Computed values

Crystal, Space group, Case, Theory, Formation enthalpy [eV atom⁻¹]
ReCo5Al4, P4/mmm, -, r2SCAN, -0.39
TlTa63N64, Fm-3m, no spin, r2SCAN, -0.95